Calculated properties

| Crystal | Symmetry | System | Functional | Remark | Result |
|---|---|---|---|---|---|
| MoNb₂ | I4/mmm | treated as non-magnetic | r²SCAN | - | ρ_calc 9.11 g/cm3; atomization energy per atom 6.26 eV atom⁻¹; D(E_F) 0.85 per eV per atom |
| F₅HoPb | C2/c | - | HSE06 | 4f levels left out | calculated direct gap E_g^dir 6.75 eV |